Calculated properties

short-circuited metal-ferroelectric-metal capacitor with (001)-oriented Pca21 HfO2 and RuAl(110) electrodes, 8 cation planes thick, CsCl-type RuAl strained to fit the film, abrupt single-domain model, polarization counted from cubic fluorite, planes counted from the interface that the polarization points away from by r2SCAN+rVV10 (remark: not checked against measurements) → electronic density of states D(E_F) in cation layer 7 0.0060 per eV per cation, electronic density of states D(E_F) in cation layer 8 0.13 per eV per cation
short-circuited W(110)/HfO2(001)/W(110) capacitor with a polar Pca2_1 film, 8 cation planes thick, bcc W strained to fit the film, abrupt single-domain model, polarization counted from cubic fluorite, planes counted from the interface that the polarization points away from by r2SCAN+rVV10 (remark: not checked against measurements) → electronic density of states D(E_F) in cation layer 7 0.0091 per eV per cation, electronic density of states D(E_F) in cation layer 8 0.25 per eV per cation
a shorted capacitor of wurtzite AlN (0001) between MoO2-ended SrMoO3(001) electrodes, 8 cation planes thick, cubic perovskite SrMoO3 strained to fit the film, single domain, planes counted from the interface that the polarization points away from by r2SCAN+rVV10 (remark: not checked against measurements; an electrode reconstructed; an interface reacted) → electronic density of states D(E_F) in cation layer 7 0.0015 per eV per cation, electronic density of states D(E_F) in cation layer 8 0.0068 per eV per cation
short-circuited Zr/wz-Al0.67Sc0.33N/Zr heterostructure with all layers (0001)-oriented, 8 cation planes thick, ordered alloy with zigzag chains of the rarer cation, hcp Zr strained to fit the film, single domain, planes counted from the interface that the polarization points away from by r2SCAN+rVV10 (remark: not checked against measurements; an interface reacted) → electronic density of states D(E_F) in cation layer 7 0.016 per eV per cation, electronic density of states D(E_F) in cation layer 8 0.074 per eV per cation
a shorted capacitor of wurtzite Ga0.67Sc0.33N (0001) between N-ended MoN(0001) electrodes, 8 cation planes thick, ordered alloy with zigzag chains of the rarer cation, NiAs-type MoN strained to fit the film, abrupt single-domain model, planes counted from the interface that the polarization points away from by r2SCAN+rVV10 (remark: not checked against measurements; an electrode reconstructed) → electronic density of states D(E_F) in cation layer 7 0.0065 per eV per cation, electronic density of states D(E_F) in cation layer 8 0.0079 per eV per cation
ferroelectric o-phase (Pca21) HfO2 (001) layer between two grounded O-terminated IrO2 (100) contacts, 8 cation planes thick, rutile IrO2 strained to fit the film, abrupt single-domain model, polarization counted from cubic fluorite, planes counted from the interface that the polarization points away from by r2SCAN+rVV10 (remark: not checked against measurements; the electrode is strained by up to 5.1%; the film became distorted at an interface) → electronic density of states D(E_F) in cation layer 7 0.0030 per eV per cation, electronic density of states D(E_F) in cation layer 8 0.055 per eV per cation
short-circuited Ag(001)/PbZr0.5Ti0.5O3(001)/Ag(001) capacitor with a tetragonal P4mm film, 17 cation planes thick, ending in PbO, ordered alloy, fcc Ag strained to fit the film, single domain, planes counted from the interface that the polarization points away from by r2SCAN+rVV10 (remark: not checked against measurements; an interface reacted) → electronic density of states D(E_F) in cation layer 7 1.1e-06 per eV per cation, electronic density of states D(E_F) in cation layer 8 6e-07 per eV per cation, electronic density of states D(E_F) in cation layer 9 4.6e-07 per eV per cation, electronic density of states D(E_F) in cation layer 10 1.2e-06 per eV per cation, electronic density of states D(E_F) in cation layer 11 5e-06 per eV per cation, electronic density of states D(E_F) in cation layer 12 2.6e-05 per eV per cation
a shorted capacitor of wurtzite AlN (0001) between Ni(110) electrodes, 8 cation planes thick, fcc Ni strained to fit the film, abrupt single-domain model, planes counted from the interface that the polarization points away from by r2SCAN+rVV10 (remark: not checked against measurements) → electronic density of states D(E_F) in cation layer 7 0.0052 per eV per cation, electronic density of states D(E_F) in cation layer 8 0.015 per eV per cation
ferroelectric o-phase (Pca21) Hf0.5Zr0.5O2 (001) layer between two grounded C-terminated TiC (111) contacts, 8 cation planes thick, ordered alloy, rock-salt TiC strained to fit the film, single domain, polarization counted from cubic fluorite, planes counted from the interface that the polarization points away from by r2SCAN+rVV10 (remark: not checked against measurements; an electrode reconstructed; an interface reacted) → electronic density of states D(E_F) in cation layer 7 0.0050 per eV per cation, electronic density of states D(E_F) in cation layer 8 0.068 per eV per cation
a shorted capacitor of polar (Pca21) Hf0.5Zr0.5O2 (001) between O-ended IrO2(100) electrodes, 8 cation planes thick, ordered alloy, rutile IrO2 strained to fit the film, abrupt single-domain model, polarization counted from cubic fluorite, polarized from bottom to top, with one O moved from the film's outermost layer into the electrode at the bottom interface, one per 79 Å², neutral cell, planes counted from the interface that the polarization points away from by r2SCAN+rVV10 (remark: not checked against measurements; the defect is spread over several sites; the film became distorted at an interface) → electronic density of states D(E_F) in cation layer 7 0.0028 per eV per cation, electronic density of states D(E_F) in cation layer 8 0.047 per eV per cation
a shorted capacitor of wurtzite Al0.67Sc0.33N (0001) between Pd(111) electrodes, 8 cation planes thick, ordered alloy with zigzag chains of the rarer cation, fcc Pd strained to fit the film, abrupt single-domain model, planes counted from the interface that the polarization points away from by r2SCAN+rVV10 (remark: not checked against measurements) → electronic density of states D(E_F) in cation layer 7 0.0095 per eV per cation, electronic density of states D(E_F) in cation layer 8 0.016 per eV per cation
ferroelectric o-phase (Pca21) Hf0.5Zr0.5O2 (001) layer between two grounded O-terminated RuO2 (100) contacts, 8 cation planes thick, ordered alloy, rutile RuO2 strained to fit the film, abrupt single-domain model, polarization counted from cubic fluorite, planes counted from the interface that the polarization points away from by r2SCAN+rVV10 (remark: not checked against measurements; the film became distorted at an interface) → electronic density of states D(E_F) in cation layer 7 0.0025 per eV per cation, electronic density of states D(E_F) in cation layer 8 0.050 per eV per cation
short-circuited LaNiO3/PbZr0.5Ti0.5O3/LaNiO3 (001) capacitor with a tetragonal P4mm film and NiO2-terminated electrodes, 17 cation planes thick, ending in PbO, ordered alloy, cubic perovskite LaNiO3 strained to fit the film, abrupt single-domain model, planes counted from the interface that the polarization points away from by r2SCAN+rVV10 (remark: not checked against measurements; the electrode is strained by up to 5.1%) → electronic density of states D(E_F) in cation layer 7 0.00049 per eV per cation, electronic density of states D(E_F) in cation layer 8 3.4e-05 per eV per cation, electronic density of states D(E_F) in cation layer 9 4.1e-05 per eV per cation, electronic density of states D(E_F) in cation layer 10 7.4e-06 per eV per cation, electronic density of states D(E_F) in cation layer 11 4.1e-06 per eV per cation, electronic density of states D(E_F) in cation layer 12 6.7e-05 per eV per cation
short-circuited W(110)/Hf0.5Zr0.5O2(001)/W(110) capacitor with a polar Pca2_1 film, 8 cation planes thick, ordered alloy, bcc W strained to fit the film, abrupt single-domain model, polarization counted from cubic fluorite, with Ta in place of all the outermost cations and 1/2 O added for each outermost cation at its top interface, polarized toward the top interface, planes counted from the interface that the polarization points away from by r2SCAN+rVV10 (remark: not checked against measurements) → electronic density of states D(E_F) in cation layer 7 0.015 per eV per cation, electronic density of states D(E_F) in cation layer 8 0.25 per eV per cation
shorted MIM capacitor with a wurtzite Al0.67Sc0.33N(0001) layer and SrIrO3(001) electrodes (SrO termination), 8 cation planes thick, ordered alloy with zigzag chains of the rarer cation, cubic perovskite SrIrO3 strained to fit the film, single domain, polarity named as it started, planes counted from the interface that the polarization points away from by r2SCAN+rVV10 (remark: not checked against measurements; the electrode is strained by up to 5.1%; the film didn't stay uniform, so its phase and any polarization are only the starting ones; an electrode reconstructed; an interface reacted) → electronic density of states D(E_F) in cation layer 7 0.00066 per eV per cation, electronic density of states D(E_F) in cation layer 8 0.0031 per eV per cation